[r²SCAN] SrTiC (space group P63/mmc): E_f = 0.1 eV atom⁻¹
[r²SCAN] Be4AlC2HS (space group P63mc, #186): D_calc = 2.04 g/cm³, E_coh = 4.69 eV atom⁻¹
[r²SCAN+rVV10] CsCuTe4 (space group P213): E_f = -0.3 eV atom⁻¹
[r²SCAN+rVV10] 3C-germanium carbide: mean atomic volume = 12 Å^3/atom
[r²SCAN+rVV10] Au1 Lu1 Sr1 Te3 (space group Cmcm, #63): D_calc = 7.92 g/cm³, E_coh = 4.29 eV atom⁻¹
[r²SCAN+rVV10] Bi2SnS5 (space group C2/m): magnetization M = 0.0 μB/atom
[r²SCAN+rVV10] Al2 Bi1 O5 (space group Pnma, #62): E_f = -2.5 eV atom⁻¹
[r²SCAN] MgB2O4 (magnesium metaborate) (space group Cmce, #64): theoretical band-gap energy = 6.3 eV
[r²SCAN] Ag3 As1 Sn6 (space group P21/m, #11): mean atomic volume = 29 Å^3/atom
[r²SCAN] Zr2NbAl (space group P42/mmc): shear modulus of elasticity = 48 GPa, elastic modulus (E) = 127 GPa
[r²SCAN] Au1 Ni2 Pd2 (space group P-3m1, #164): D_calc = 12.37 g/cm³, formation energy with respect to competing phases = 127 meV/atom, E_coh = 4.11 eV atom⁻¹, electronic DOS g(E_F) = 0.48 per eV per atom
[r²SCAN+U+rVV10] Cu2 Fe1 Ga1 O7 Rh2 (space group R3m, #160) (remark: the magnetic order is undecided): magnetization M = 0.0 μB/atom
[r²SCAN] C2 Cr2 Nb1 (space group P-3m1, #164): largest site-resolved magnetic moment = 2.09 Bohr magnetons, magnetization = 0.00 T, magnitude of the spin polarization at the Fermi level = 0.00 %, FM stabilisation energy against the most favourable competing order = -134 meV per magnetic atom
[r²SCAN+rVV10] C25 F10 K2 N1 Ni1 P1 (space group P1, #1): E_f = -0.9 eV atom⁻¹
[HSE06] Mg3TeO6 (space group R3): theoretical minimum direct band gap = 5.20 eV
[PBEsol] Mn11 Nb4 V3 (space group P-3m1, #164), (10-10) face: surface energy per unit area = 3.2 J/m2